Calculated properties

Formula & System & Method & Remark & log₁₀ of the desorption rate coefficient in s⁻¹ at 200 °C & log₁₀ of the desorption rate coefficient in s⁻¹ at 300 °C & log₁₀ of the desorption rate coefficient in s⁻¹ at 400 °C \\
\hline
Al(CH2CHCH2)I2 adsorbed on Al/Rh-terminated RhAl(110) & - & detailed balance with unit sticking on RPBE//rev-vdW-DF2 & the same calculation in rev-vdW-DF2 missed its lab check on binding energies; some starts fell apart, so it may be short-lived & 0.6 & 3.8 & 6.0 \\
SiI3OC(CH3)(CHC(CH3)(O)) adsorbed on Co/Si-terminated CoSi(100) & - & detailed balance with unit sticking on rev-vdW-DF2 & this method missed its lab check on binding energies; a lower, chelated state may have been missed & -9.3 & -4.1 & -0.6 \\
MoO$_2$Br$_2$ adsorbed on the Mo(110) surface & - & detailed balance with unit sticking on rev-vdW-DF2 & this method missed its lab check on binding energies & -39.0 & -29.1 & -22.1 \\
SiHF3 adsorbed on Mo/Si-terminated tetragonal MoSi2(110) & - & detailed balance with unit sticking on r²SCAN+rVV10//rev-vdW-DF2 & the same calculation in rev-vdW-DF2 missed its lab check on binding energies & 3.6 & 5.7 & 7.2 \\
SiCl$_4$ on Si-terminated TiSi(210) (b < c < a setting) & - & detailed balance with unit sticking on r²SCAN+rVV10//rev-vdW-DF2 & the same calculation in rev-vdW-DF2 missed its lab check on binding energies & 10.2 & 11.1 & 11.7 \\
WBr3 on Si-terminated tetragonal WSi2(112) & - & detailed balance with unit sticking on optB88-vdW//rev-vdW-DF2 & the same calculation in rev-vdW-DF2 missed its lab check on binding energies & -38.8 & -28.9 & -21.9 \\
SiH$_2$I$_2$* on TiSi$_2$(131) (C54 phase, Si/Ti termination, cell with a < b < c) & - & detailed balance with unit sticking on rev-vdW-DF2 & this method missed its lab check on binding energies; an adsorbate has partly split; some starts fell apart, so it may be short-lived & -6.8 & -2.7 & 0.1 \\
Ti(N(CH3)2)3Cp adsorbed on Al-terminated Al3Ti(110) & - & detailed balance with unit sticking on r²SCAN+rVV10//rev-vdW-DF2 & the same calculation in rev-vdW-DF2 missed its lab check on binding energies & 8.6 & 10.6 & 11.9 \\
SiCl3N(CH3)2 adsorbed on Si-terminated MnP-type RhSi(011) (axes b < a < c) & - & detailed balance with unit sticking on r²SCAN+rVV10//rev-vdW-DF2 & the same calculation in rev-vdW-DF2 missed its lab check on binding energies & 6.7 & 8.7 & 10.1 \\
cyclo[CH(CH$_3$)CH$_2$CH$_2$CH$_2$CH$_2$](ads) on Rh(211) & - & detailed balance with unit sticking on optB88-vdW//rev-vdW-DF2 & the same calculation in rev-vdW-DF2 missed its lab check on binding energies & 6.7 & 8.5 & 9.7 \\
SiF$_2$ adsorbed on the Si-terminated Mo$_5$Si$_3$(110) surface & - & detailed balance with unit sticking on r²SCAN+rVV10//rev-vdW-DF2 & the same calculation in rev-vdW-DF2 missed its lab check on binding energies & -10.0 & -5.4 & -2.2 \\
SiHI3 adsorbed on Si-terminated ZrSi2(021) (axes c < a < b) & - & detailed balance with unit sticking on rev-vdW-DF2 & this method missed its lab check on binding energies; some starts fell apart, so it may be short-lived & 9.0 & 10.3 & 11.2 \\
O$_3$ adsorbed on the Ir(111) surface & - & detailed balance with unit sticking on r²SCAN+rVV10//rev-vdW-DF2 & the same calculation in rev-vdW-DF2 missed its lab check on binding energies; some starts fell apart, so it may be short-lived & -15.6 & -10.0 & -6.2 \\
CH3NCH2 adsorbed on Al-terminated θ-CuAl2(001) & - & detailed balance with unit sticking on r²SCAN+rVV10//rev-vdW-DF2 & the same calculation in rev-vdW-DF2 missed its lab check on binding energies & -9.7 & -4.9 & -1.5 \\
SiHCl$_3$ on the Si-terminated PtSi(011) surface (axes b < a < c) & - & detailed balance with unit sticking on r²SCAN+rVV10//rev-vdW-DF2 & the same calculation in rev-vdW-DF2 missed its lab check on binding energies & 12.1 & 12.6 & 13.0 \\
Al(C$_2$H$_5$)F$_2$ adsorbed on the Al-terminated Al$_3$Ta(110) surface & - & detailed balance with unit sticking on RPBE//rev-vdW-DF2 & the same calculation in rev-vdW-DF2 missed its lab check on binding energies & 4.3 & 6.7 & 8.3 \\
NO adsorbed on the Si-terminated NiSi$_2$(111) surface & - & detailed balance with unit sticking on rev-vdW-DF2 & this method missed its lab check on binding energies; the surface itself rearranges & 0.4 & 3.3 & 5.4 \\
NO adsorbed on the Ru(10$\bar{1}$1) surface & - & detailed balance with unit sticking on RPBE//rev-vdW-DF2 & the same calculation in rev-vdW-DF2 missed its lab check on binding energies & -5.2 & -1.3 & 1.4 \\
adsorbed cyclo[CH$_2$CH$_2$CH$_2$CH$_2$CH$_2$] on the Si-terminated TaSi$_2$(10$\bar{1}$2) surface & - & detailed balance with unit sticking on rev-vdW-DF2 & this method missed its lab check on binding energies & 11.4 & 12.0 & 12.5 \\
MoF$_5$ bound to the (001) face of β-Mo$_2$N terminated by both molybdenum and nitrogen & - & detailed balance with unit sticking on r²SCAN+rVV10//rev-vdW-DF2 & the same calculation in rev-vdW-DF2 missed its lab check on binding energies; may include the slab's own magnetism & -47.5 & -35.8 & -27.6 \\
CoCl$_2$ on the Al/Co-terminated (110) surface of CoAl & - & detailed balance with unit sticking on optB88-vdW//rev-vdW-DF2 & the same calculation in rev-vdW-DF2 missed its lab check on binding energies & -13.3 & -8.0 & -4.3 \\
cyclo[C(CH2CH3)(SiCl3)CHCHCHCH] adsorbed on Ni/Si-terminated NiSi(111) & - & detailed balance with unit sticking on optB88-vdW//rev-vdW-DF2 & the same calculation in rev-vdW-DF2 missed its lab check on binding energies & 1.8 & 5.0 & 7.2 \\
SiH$_2$(CH$_3$)$_2$ adsorbed on the Co(0001) surface & - & detailed balance with unit sticking on r²SCAN+rVV10//rev-vdW-DF2 & the same calculation in rev-vdW-DF2 missed its lab check on binding energies; some starts fell apart, so it may be short-lived & 11.6 & 12.1 & 12.4 \\
HiPr-amd adsorbed on Al/Ni-terminated NiAl(110) & HiPr-amd: N,N'-diisopropylacetamidine & detailed balance with unit sticking on r²SCAN+rVV10//rev-vdW-DF2 & the same calculation in rev-vdW-DF2 missed its lab check on binding energies & 3.9 & 6.4 & 8.2 \\
MeCpH adsorbed on Al/Sc-terminated Al3Sc(111) & MeCpH: 1-methylcyclopentadiene & detailed balance with unit sticking on rev-vdW-DF2 & this method missed its lab check on binding energies & 5.2 & 7.4 & 8.9 \\
CpH adsorbed on Al-terminated RuAl(100) & - & detailed balance with unit sticking on r²SCAN+rVV10//rev-vdW-DF2 & the same calculation in rev-vdW-DF2 missed its lab check on binding energies & 3.2 & 5.7 & 7.5 \\
N2 adsorbed on Si-terminated CoSi2(111) & - & detailed balance with unit sticking on r²SCAN+rVV10//rev-vdW-DF2 & the same calculation in rev-vdW-DF2 missed its lab check on binding energies & 12.3 & 12.3 & 12.3 \\
CH2CHCHCCCH2 adsorbed on Al/Ir-terminated IrAl(110) & - & detailed balance with unit sticking on optB88-vdW//rev-vdW-DF2 & the same calculation in rev-vdW-DF2 missed its lab check on binding energies & -11.7 & -6.1 & -2.2 \\
SiH(CH3)3 adsorbed on Ni(111) & - & detailed balance with unit sticking on optB88-vdW//rev-vdW-DF2 & the same calculation in rev-vdW-DF2 missed its lab check on binding energies & 9.7 & 10.6 & 11.2 \\
SiH$_3$I on the Si-terminated IrSi(011) surface (axes b < a < c) & - & detailed balance with unit sticking on optB88-vdW//rev-vdW-DF2 & the same calculation in rev-vdW-DF2 missed its lab check on binding energies; some starts fell apart, so it may be short-lived & 9.9 & 10.8 & 11.5 \\
NbBr5 adsorbed on Si-terminated NbSi2(10-12) & - & detailed balance with unit sticking on RPBE//rev-vdW-DF2 & the same calculation in rev-vdW-DF2 missed its lab check on binding energies; some starts fell apart, so it may be short-lived & 7.4 & 9.2 & 10.5 \\
PtF$_5$ adsorbed on the Pt(111) surface & - & detailed balance with unit sticking on optB88-vdW//rev-vdW-DF2 & the same calculation in rev-vdW-DF2 missed its lab check on binding energies & -20.6 & -13.9 & -9.3 \\